Simulation summary

compound & symmetry & case & theory & result & lab value \\
\hline
Sn$_{3}$FeSc$_{2}$Mg & Pnma & - & DFT (PBE) & lattice constant a 12.85 Å; lattice constant b 4.461 Å; lattice constant c 10.81 Å & - \\
BiCo$_{2}$Zr$_{2}$Sb & R3m & - & DFT (PBE) & lattice constant a 4.352 Å; lattice constant c 21.38 Å; density 8.966 g/cm³; mean distance to the nearest neighbour 2.629 Å & - \\
AlBiFe2O6 & R3 & +1.5% uniaxial strain along [0001] & DFT (PBEsol) & lattice constant a 5.178 Å; lattice constant c 14.06 Å; density 6.767 g/cm³; mean distance to the nearest neighbour 1.965 Å; shortest distance from O to its first shell of neighbours 1.911 Å; longest distance from O to its first shell of neighbours 2.118 Å & - \\
GaZnGd$_{3}$S$_{7}$ & P6$_{3}$ & - & PBE+U & lattice constant a 9.836 Å; lattice constant c 6.260 Å & - \\
RuHfPb$_{2}$O$_{6}$ & I4/m & - & DFT (PBEsol) & lattice constant a 5.644 Å; lattice constant c 8.071 Å; density 10.20 g/cm³; mean distance to the nearest neighbour 2.117 Å; shortest distance from Hf to its first shell of neighbours 2.058 Å; longest distance from Hf to its first shell of neighbours 2.059 Å & - \\
CuAu-ordered copper indium diselenide & - & uniaxial [001] strain of +1% & DFT (PBE) & lattice constant a 4.159 Å; lattice constant c 5.892 Å; density 5.478 g/cm³; mean distance to the nearest neighbour 2.501 Å; shortest distance from Cu to its first shell of neighbours 2.448 Å; longest distance from Cu to its first shell of neighbours 2.448 Å & unstrained CuInSe2 (chalcopyrite, I-42d): density 5.77 g/cm³ \\
SnGe$_{3}$Se$_{3}$Te & Pm & uniaxial [010] strain of +0.75% & rev-vdW-DF2 & lattice constant a 4.429 Å; lattice constant b 4.071 Å; lattice constant c 11.44 Å; density 5.644 g/cm³; mean distance to the nearest neighbour 2.638 Å; shortest distance from Te to its first shell of neighbours 2.784 Å & - \\
Bi$_{4}$O$_{4}$Cl$_{3}$Br & Amm2 & -3% isotropic strain within the (001) plane & PBE+D3(BJ) & lattice constant a 3.796 Å; lattice constant b 7.592 Å; lattice constant c 15.80 Å; density 7.921 g/cm³; mean distance to the nearest neighbour 2.551 Å; shortest distance from Cl to its first shell of neighbours 3.007 Å & - \\